Calculated properties

* baddeleyite-type HfO2, Lu_Hf-Zr_Hf complex, charge 0, spin 1/2, about C1 symmetry, nucleus: O with 3 Hf at 2.04 to 2.17 Å, 2.7 Å from the atom with the most spin: HSE isotropic ¹⁷O hyperfine constant A_iso -11.3 MHz, uniaxial hyperfine constant b of the oxygen-17 nucleus (A∥ = a + 2b) -12.3 MHz, ¹⁷O NQCC -1.45 MHz, EFG asymmetry parameter η 0.51, Voronoi spin population of the atom 0.071 electrons, PAW-sphere s spin population of the atom 0.002 electrons